DFT results

* amorphous SiO2 with 4.1 OH per 100 Å² of surface, RuO4 adsorbed on a full inhibitor layer of butyltrihydroxysilane (bound by Si(nBu)(OH)3 + H* → SiC4H11O2* + H2O; 2.8 per nm²), 1.45 nm² cell: r²SCAN+rVV10 (remark: one patch of a glass that a learned potential made; the slab has a lower form) shortest oxygen–silicon distance, from the molecule to the surface 3.18 angstrom, elevation of the precursor's Ru above the highest non-hydrogen atom of the undisturbed layer -2.8 angstrom, net Bader charge of the adsorbed molecule -0.06 e